DFT results

rock-salt ScN (Fm-3m) by DFT (PBE) -> enthalpy of formation -1.9 eV per atom; vs expt.: formation enthalpy = -284.5 kJ/mol (single crystal, 298 K)